Computed values

rhombohedral BaBi2O4 (No. 166) / r2SCAN+rVV10 / lowest optical phonon at the zone centre (negative if imaginary): -36.16 cm⁻¹
trigonal HgZn7S6Te2 (No. 156) / PET-OMat-S+D3(BJ) (machine-learned potential) / lowest optical phonon at the zone centre (negative if imaginary): 21.10 cm⁻¹ / mean lattice thermal conductivity at 300 K: 3.025 W/(m K) / lattice thermal conductivity across the c axis at 300 K: 3.819 W/(m K) / lattice thermal conductivity along the c axis at 300 K: 1.436 W/(m K) / mean lattice thermal conductivity at 300 K with a single isotope of each element: 3.096 W/(m K)
triclinic CuSeO3 (No. 2), at 2 GPa / CHGNet 0.3.0+D3(BJ) (machine-learned potential) (remark: not the ground state) / lowest optical phonon at the zone centre (negative if imaginary): 78.06 cm⁻¹
tetragonal La2Rh4FeNiB2 (No. 139) / r2SCAN / lowest optical phonon at the zone centre (negative if imaginary): 50.83 cm⁻¹
RbLiCdSe2 (I-4m2) / PET-MAD-S 1.6+D3(BJ) (machine-learned potential) / lowest optical phonon at the zone centre (negative if imaginary): 56.99 cm⁻¹
hexagonal TaC2 (No. 191) / PET-MAD-S 1.6 (machine-learned potential) (remark: doubtful: it relaxed to a cell whose proportions differ from the given one's by over 8%) / lowest optical phonon at the zone centre (negative if imaginary): -540.8 cm⁻¹
tetragonal HfSiO4 (No. 141), uniaxially strained by +1.5% along [001] / SevenNet-l3i5 (machine-learned potential) / lowest optical phonon at the zone centre (negative if imaginary): 131.7 cm⁻¹
orthorhombic YRuCu (No. 74) / HSE06 / lowest optical phonon at the zone centre (negative if imaginary): 113.5 cm⁻¹
tetragonal PbGeTe4 (No. 97), under biaxial strain of +1% in the (001) plane, other dimensions fixed / r2SCAN / lowest optical phonon at the zone centre (negative if imaginary): -115.8 cm⁻¹
rhombohedral RbBrF6 (No. 166), under biaxial strain of +3% in the (10-10) plane, other dimensions fixed / HSE06 / lowest optical phonon at the zone centre (negative if imaginary): 17.78 cm⁻¹
monoclinic Nb5V (No. 12) / PET-OMAD-S (machine-learned potential) / lowest optical phonon at the zone centre (negative if imaginary): 105.9 cm⁻¹
elpasolite Cs2AgInCl6 / PBEsol / lowest optical phonon at the zone centre (negative if imaginary): 35.99 cm⁻¹ / birefringence (extraordinary less ordinary index): 0.000
rhombohedral CdGaAsSe (No. 160) / r2SCAN / lowest optical phonon at the zone centre (negative if imaginary): 45.37 cm⁻¹
tetragonal CHN, at 4.5 GPa / HSE06+D3 / lowest optical phonon at the zone centre (negative if imaginary): 289.3 cm⁻¹
trigonal LaPtSbO6 (No. 149) / PBEsol / lowest optical phonon at the zone centre (negative if imaginary): 118.6 cm⁻¹ / mean electronic relative permittivity: 4.985 / long-wavelength refractive index (mean over directions): 2.233 / birefringence (extraordinary less ordinary index): -0.232
orthorhombic LaYMn2Fe2P4 (No. 21) / r2SCAN / lowest optical phonon at the zone centre (negative if imaginary): 121.3 cm⁻¹